a single Ru adatom on bare GaN(10-10) / transition-state theory on r2SCAN+rVV10 (remark: this method missed its lab check on barriers) / per-path rate constant for hopping in the lowest-barrier direction at 25 °C 1.6e+09 s⁻¹ / per-path rate constant for hopping in the lowest-barrier direction at 100 °C 6.4e+09 s⁻¹ / per-path rate constant for hopping in the lowest-barrier direction at 250 °C 3.2e+10 s⁻¹ / per-path rate constant for hopping in the lowest-barrier direction at 400 °C 7.7e+10 s⁻¹